Calculated properties

r2SCAN predicts that KYIn2Cl6 in R3 (shear strain of +3% between the [1-100] and [0001] directions) has a strain energy of 0.536 meV/atom and a shearing stress of 0.177 GPa. HSE06 predicts that Nb8Pt in Fmmm has a mean atomic volume of 17.4 Å3/atom. TM gives Zr6Si2BC in C2/m (remark: doubtful: it includes the strain energy of another functional's geometry) a heat of formation of -0.81 eV/atom. HSE06 gives CdNi2 in Pnma (remark: doubtful: the cell isn't fully relaxed) a DOS within ~0.4 eV of E_F of 0.321 states/eV per atom, a spin polarisation near the Fermi level of -27.37 % and a maximum spin magnetic moment on a single atom of 0.931 μ_B. PBEsol gives VMnPt4Al2 in P4mm a mean atomic volume of 14.2 Å3/atom. r²SCAN+rVV10 predicts that Mg2CdGeS4 in Cm (+2% biaxial strain in the (001) plane) has a longest Ge bond length in the first coordination shell of 2.966 Å and an ε_zz (z normal to the (001) plane) of -1.112 %. r2SCAN gives AgAu2In in Cmc2_1 a heat of formation of -0.09 eV/atom. r2SCAN predicts that Mg2CuAlTe4 in I-42m has a heat of formation of -0.72 eV/atom. HSE06 predicts that Rh3ReAs4 in Pm ((001) plane strained biaxially by +2%) has a mean atomic volume of 15.6 Å3/atom. PBE+U gives Sr3Fe2Ge4O14 in C2 a maximum spin magnetic moment on a single atom of 4.280 μ_B. r2SCAN predicts that Pb4Cu4TeSSe4 in P-1 ((100) plane strained biaxially by +1.2%) has a calculated bandgap energy of 0.19 eV. MACE-MPA-0 (machine-learned potential) predicts that Zr2Pd7 in C2/m has a lowest Γ-point phonon frequency excluding acoustic modes (imaginary reported as negative) of -88.82 cm⁻¹. PBEsol gives MgLi2SiS4 in I-42m a crystallographic density D_x of 2.048 g/cm³, a mean distance to the closest neighbouring atom of 2.242 Å, a lattice parameter a of 5.373 Å, a lattice parameter c of 10.92 Å and an average of the 4 shortest interatomic distances from the Li site of 2.388 Å. HSE06 gives Bi2SbAsS6Se2 in P1 a calculated minimum direct energy gap of 2.342 eV and a directionally averaged hole effective mass (harmonic mean) of 1.341 m_0. PBEsol gives Zr3TaAu8 in Immm (on the lattice of TaNb3Au8) a DOS within ~0.4 eV of E_F of 0.400 states/eV per atom. PBEsol gives Cr8Ir in I4/mmm (under uniaxial strain of +1.5% in the [001] direction) a DOS within ~0.2 eV of E_F of 1.049 states/eV per atom, a strain energy of 3.259 meV/atom and a uniaxial stress σ (positive in tension) of 5.804 GPa. r2SCAN gives Pt9LiAg2 in P-3m1 (+0.8% biaxial strain in the (0001) plane) an ε_zz (z normal to the (0001) plane) of -0.752 %. HSE06 predicts that SrPdSe in I41md has a calculated minimum direct energy gap of 0.827 eV. WC gives ScTaRuIn in P4mm (in the ScZrRuIn lattice) a DOS within ~0.2 eV of E_F of 1.069 states/eV per atom and an average Fermi velocity of 2.076 10⁵ m/s. LDA gives Hf2Ti2IrCu in P4/mmm ((001) plane strained biaxially by -1.2%) a DOS within ~0.2 eV of E_F of 0.478 states/eV per atom, a strain energy of 3.365 meV/atom and a mean in-plane stress (negative in compression) of -2.745 GPa. GFN1-xTB (tight binding) predicts that Ga4P2AsSb in P3m1 ((0001) plane strained biaxially by +1.5%) has a strain energy of 4.367 meV/atom and a mean in-plane stress (negative in compression) of 1.867 GPa. PBEsol predicts that Ag2HgGeSeTe3 in Cm (Cm order with 50% unlike pairs) has a mean atomic volume of 29.8 Å3/atom. HSE06 predicts that HfTaSe3Te in Pm has a DOS within ~0.4 eV of E_F of 0.355 states/eV per atom. PBEsol predicts that GeSeO in P3_1 has an electron effective mass m* of 0.32 m_0.